Computed values

C₃H₁₂CuN₂O₉S (P-1) by r²SCAN+rVV10 => E_form -0.88 eV per atom
Y₂UPuO₈ (Pmmm) by r²SCAN => E_form -3.69 eV per atom
Bi₂CmO₄I (P4/mmm) by r²SCAN => E_form -1.99 eV per atom
AgZn₂F₆ (C2/m) by r²SCAN => E_form -2.13 eV per atom
Sr2Mg6Ag3 (P-62m) by r²SCAN => E_form -0.11 eV per atom
Co₂Ni₅Pd₅ (C2/m) by r²SCAN => E_form 0.04 eV per atom
Ag₂CuAuF₆ (P-1) by r²SCAN => E_form -1.32 eV per atom
Ti₂Ta₄Ga₃C₃ (C2/c) by r²SCAN => E_form -0.71 eV per atom
Sr₃Al₂Si₄ (C2/m) by r²SCAN => E_form -0.44 eV per atom
C₁₅H₁₁NO₂ (P-1) by r²SCAN+rVV10 => E_form -0.13 eV per atom
NaYZrS₄ (P2/m) by r²SCAN => E_form -1.95 eV per atom
Sc3PdGa2 (P4/mmm) by r²SCAN => E_form -0.74 eV per atom
C₁₇H₁₅BrO₂S (P-1) by r²SCAN+rVV10 => E_form -0.10 eV per atom
V₃Mn₃Si₂ (R32) by r²SCAN => E_form -0.41 eV per atom
Cs₇Fe₄F₁₅ (P2₁/c) by r²SCAN+U => E_form -2.81 eV per atom
Na3Bi2CrSe6 (C2/m) by r²SCAN+rVV10 => E_form -0.90 eV per atom
Rb2GaTe3O12 (R-3m) by r²SCAN => E_form -1.34 eV per atom
BaPd₂Al (Pmmn) by r²SCAN => E_form -0.77 eV per atom
InTe₂ (C2/m) by r²SCAN+rVV10 => E_form -0.27 eV per atom
Y₃Ag₂Zn₂ (C2/m) by r²SCAN => E_form -0.30 eV per atom
Fr2Na3I5 (C2/m) by r²SCAN+rVV10 => E_form -1.54 eV per atom
La8Ge3Sb3 (C2) by r²SCAN+rVV10 => E_form -1.15 eV per atom
TlAg₂F₆ (P2₁/c) by r²SCAN => E_form -1.54 eV per atom
Rb₂UHfO₆ (Fm-3m) by r²SCAN => E_form -3.10 eV per atom
Y₂Rh₆B (Fm-3m) by r²SCAN => E_form -0.75 eV per atom
CaCuSi (Imm2) by r²SCAN => E_form -0.43 eV per atom
Y₂AgIn₂ (P4/mbm) by r²SCAN => E_form -0.48 eV per atom
BaAg₂SiTe₃S (Cm) by r²SCAN+rVV10 => E_form -0.70 eV per atom
La₅SnBi₄ (I4/m) by r²SCAN+rVV10 => E_form -1.17 eV per atom
Tl₂LaAcS₄ (P2/m) by r²SCAN+rVV10 => E_form -1.73 eV per atom
MgMn₄Si₈O₂₂ (P-1) by r²SCAN+U => E_form -2.78 eV per atom
ZrNbAl₂ (Pnma) by r²SCAN => E_form -0.39 eV per atom